Calculated properties

Crystal	Space group	System	Functional	Remark	Net p spin on the atom (in its PAW sphere) [electrons]
alpha-Al<sub>2</sub>O<sub>3</sub>	R-3c, #167	Zr<sub>Al</sub>–Zn<sub>Al</sub>, charge -1, spin 1/2, about C1 symmetry, nucleus: O with 2 Al at 1.78 to 1.88 Å, 1 Zn at 1.95 Å and 1 Zr at 2.14 Å, 2.14 Å from the atom with the most spin	hybrid DFT (HSE06)	-	0.008
wurtzite AlN	-	O<sub>N</sub>–Ga<sub>Al</sub>, charge 0, spin 1/2, about Cs symmetry, nucleus: O with 3 Al at 1.81 to 1.83 Å, part of the defect, 2.51 Å from the atom with the most spin	hybrid DFT (HSE06)	this charge is never the stable one	0.086
monoclinic HfO2	P21/c	Lu on Hf's site next to Zr on Hf's site, charge +1, spin 1, about C1 symmetry, nucleus: O with 3 Hf at 2.04 to 2.17 Å, 2.61 Å from the atom with the most spin	hybrid DFT (HSE06)	-	0.096
cubic MgO	Fm-3m, #225	B<sub>Mg</sub>–Al<sub>Mg</sub>, charge +1, spin 1/2, about Cs symmetry, nucleus: O with 1 B at 1.53 Å and 5 Mg at 2.09 to 2.39 Å, 1.53 Å from the atom with the most spin, mean of 2 alike	hybrid DFT (HSE06)	-	0.021